| crystal | system | theory | remark | E_a for desorption of the gaseous product (Arrhenius, 250 °C) [eV] | log10 of the rate coefficient for desorption of the gaseous product in s⁻¹ at 250 °C |
|---|---|---|---|---|---|
| amorphous HfO2 with 6.7 OH per nm² | reaction O-H* + Hf(MeCp)2Me2 → O-Hf(MeCp)2Me* + CH4 (Hf(MeCp)2Me2 = dimethylbis(methylcyclopentadienyl)hafnium) at a full inhibitor layer of (dimethylamino)trimethylsilane (bound by SiMe3(NMe2) + H* → SiC3H9* + C2H7N; 2.5 per nm²), 1.19 nm² cell, gas at 10 Pa | transition-state theory on optB88-vdW//r2SCAN+rVV10 | not checked against measurements; a surface atom is drawn up, over an unknown barrier; one patch of a glass that a learned potential made; with estimated vibrations | 0.21 | 10.9 |